Simulation summary

We ran PW6B95-D3(BJ)//ωB97X-D3(BJ) on the reactant complex of the gas-phase insertion TaBr5 + SiH2 → Ta(SiH2Br)Br4 (singlet) (remark: not checked against measurements) and found that its enthalpy at 298 K relative to the separated reactants is -132.7 kJ/mol.
We ran r²SCAN-D4//ωB97X-D3(BJ) on an intermediate of the gas-phase ligand exchange HfF4 + AlI3 → HfF3I + AlFI2 (singlet, with both the old and the new bonds, off the path) (remark: not checked against measurements) and found that its enthalpy at 298 K relative to the separated reactants is -110.7 kJ/mol.
When the reactant complex of the gas-phase protolysis Co(acac)2 + N2H4 → Co(NH2NH)(acac) + Hacac (quartet; Hacac: acetylacetone (enol), acac: acetylacetonate) is calculated with ωB97M-V//ωB97X-D3(BJ) (remark: not checked against measurements), the enthalpy at 298 K relative to the separated reactants is -48.4 kJ/mol.
When the product complex of the gas-phase protolysis Ti(N(CH3)2)4 + HCOOH → Ti(N(CH3)2)3(HCOO) + HN(CH3)2 (multiplicity: singlet) is calculated with PW6B95-D3(BJ)//ωB97X-D3(BJ) (remark: not checked against measurements), the enthalpy at 298 K relative to the separated reactants is -134.4 kJ/mol.
We ran ωB97M-V//ωB97X-D3(BJ) on the product complex for the gas-phase ligand-exchange reaction WF6 + AlH(CH3)2 → WHF5 + Al(CH3)2F (multiplicity: singlet) (remark: not checked against measurements) and found that its enthalpy at 298 K relative to the separated reactants is -153.3 kJ/mol.
We ran r²SCAN-D4//ωB97X-D3(BJ) on the reactant complex for gas-phase abstraction from NbCl5 by SiCl3 to give NbCl4 and SiCl4 (spin multiplicity 2) (remark: not checked against measurements) and found that its enthalpy at 298 K relative to the separated reactants is -12.2 kJ/mol.
When the reactant complex of the gas-phase protolysis NbI5 + N2H4 → Nb(NH2NH)I4 + HI (singlet) is calculated with PW6B95-D3(BJ)//ωB97X-D3(BJ) (remark: not checked against measurements), the enthalpy at 298 K relative to the separated reactants is -111.7 kJ/mol.
We ran PBE0-D3(BJ)//ωB97X-D3(BJ) on the product complex of the gas-phase silylation Cu(dmap)2 + SiH4 → Cu(SiH3)(dmap) + Hdmap (doublet; Hdmap: 1-dimethylamino-2-propanol, dmap: 1-dimethylamino-2-propoxide) (remark: not checked against measurements) and found that its enthalpy at 298 K relative to the separated reactants is 13.0 kJ/mol.
We ran PBE0-D3(BJ)//ωB97X-D3(BJ) on the reactant complex of the gas-phase protolysis Rh(cod)Cp + HCOOH → Rh(HCOO)(cod) + CpH (singlet; cod: 1,5-cyclooctadiene) (remark: not checked against measurements) and found that its enthalpy at 298 K relative to the separated reactants is -32.5 kJ/mol.
We ran PBE0-D3(BJ)//ωB97X-D3(BJ) on an intermediate of the gas-phase abstraction RuCl2(CO)3 + H → RuCl(CO)3 + HCl (doublet, with both the old and the new bonds, off the path) (remark: not checked against measurements) and found that its enthalpy at 298 K relative to the separated reactants is -175.7 kJ/mol.
When the product complex of the gas-phase protolysis RhCp(CO)2 + HI → RhI(CO)2 + CpH (multiplicity: singlet) is calculated with PBE0-D3(BJ)//ωB97X-D3(BJ) (remark: not checked against measurements), the enthalpy at 298 K relative to the separated reactants is -50.5 kJ/mol.
When the reactant complex of the gas-phase reaction MoCp2 + HOSiH2OSiH2OH → MoH(OSiH2OSiH2OH)Cp2 (triplet; second reactant: a molecular model of a pair of neighbouring silanols; surface modeled: silica) is calculated with PBE0-D3(BJ)//ωB97X-D3(BJ) (remark: not checked against measurements), the enthalpy at 298 K relative to the separated reactants is -50.6 kJ/mol.
When the reactant complex of the gas-phase abstraction Ni(dmap)2 + H → Ni(CH3N(CH2)CH2CH(CH3)O)(dmap) + H2 (doublet; dmap: 1-dimethylamino-2-propoxide) is calculated with r²SCAN-D4//ωB97X-D3(BJ) (remark: not checked against measurements), the enthalpy at 298 K relative to the separated reactants is -114.7 kJ/mol.
When the product complex for the gas-phase ligand-exchange reaction Si(OCH3)4 + Al(CH3)3 → Si(CH3)(OCH3)3 + Al(CH3O)(CH3)2 (multiplicity: singlet) is calculated with PBE0-D3(BJ)//ωB97X-D3(BJ) (remark: not checked against measurements), the enthalpy at 298 K relative to the separated reactants is -118.1 kJ/mol.
We ran PBE0-D3(BJ)//ωB97X-D3(BJ) on the reactant complex of the gas-phase reaction CH3C(O)OH + SiH(NH2)3 → H2 + Si(NH2)3(OC(O)(CH3)) (singlet; second reactant: a molecular model of a hydride on nitride; surface modeled: silicon nitride) (remark: not checked against measurements) and found that its enthalpy at 298 K relative to the separated reactants is -48.8 kJ/mol.
When an intermediate complex in the ligand exchange HfI4 + AlH(CH3)2 → HfHI3 + Al(CH3)2I in the gas phase (singlet, both breaking and forming bonds present) is calculated with ωB97M-V//ωB97X-D3(BJ) (remark: not checked against measurements), the enthalpy at 298 K relative to the separated reactants is -96.5 kJ/mol.
When the gas-phase MoOCl3 + CH3 abstraction product complex before separation into MoOCl2 and CH3Cl (spin triplet) is calculated with ωB97M-V//ωB97X-D3(BJ) (remark: not checked against measurements), the enthalpy at 298 K relative to the separated reactants is -83.8 kJ/mol.
We ran r²SCAN-D4//ωB97X-D3(BJ) on the precursor complex in the gas-phase ligand metathesis of RhF6 with Si2H6 giving RhHF5 and SiH3SiH2F (multiplicity = 4) (remark: not checked against measurements) and found that its enthalpy at 298 K relative to the separated reactants is -157.5 kJ/mol.
We ran PW6B95-D3(BJ)//ωB97X-D3(BJ) on the product complex for the gas-phase ligand-exchange reaction TiF4 + AlH(CH3)2 → TiHF3 + Al(CH3)2F (multiplicity: singlet) (remark: not checked against measurements) and found that its enthalpy at 298 K relative to the separated reactants is -117.5 kJ/mol.
We ran PW6B95-D3(BJ)//ωB97X-D3(BJ) on the reactant complex of the gas-phase reaction Al(CH3CH(CH3)O)(CH3)2 + Si(OH)(CH3)(OSiH3)2 → Al(OSi(CH3)(OSiH3)2)(CH3CH(CH3)O)(CH3) + CH4 (singlet; second reactant: a molecular model of a silanol beside a methyl; surface modeled: a low-k organosilicate) (remark: not checked against measurements) and found that its enthalpy at 298 K relative to the separated reactants is -103.5 kJ/mol.
When an intermediate of the gas-phase oxidative addition Cu(hfac) + Si2H6 → Cu(SiH3)2(hfac) (singlet, with both the old and the new bonds; hfac: hexafluoroacetylacetonate) is calculated with ωB97M-V//ωB97X-D3(BJ) (remark: not checked against measurements), the enthalpy at 298 K relative to the separated reactants is -89.6 kJ/mol.
We ran PBE0-D3(BJ)//ωB97X-D3(BJ) on the precursor complex in the gas-phase ligand metathesis of WF6 with Al(CH3)2Cl giving WClF5 and Al(CH3)2F (multiplicity: singlet) (remark: not checked against measurements) and found that its enthalpy at 298 K relative to the separated reactants is -19.0 kJ/mol.
We ran PW6B95-D3(BJ)//ωB97X-D3(BJ) on the reactant adduct in the vapor-phase protolysis step MoF5 + HI → MoF4I + HF (spin multiplicity 2) (remark: not checked against measurements) and found that its enthalpy at 298 K relative to the separated reactants is -24.1 kJ/mol.
When the reactant complex of the gas-phase reaction Si(CH3)3(N(CH3)2) + Si(OH)3(Si(OH)3) → Si(CH3)3(Si(OH)3) + Si(OH)3(N(CH3)2) (singlet; second reactant: a molecular model of an oxygen vacancy, which is an Si-Si bond; surface modeled: silica) is calculated with PBE0-D3(BJ)//ωB97X-D3(BJ) (remark: not checked against measurements), the enthalpy at 298 K relative to the separated reactants is -50.0 kJ/mol.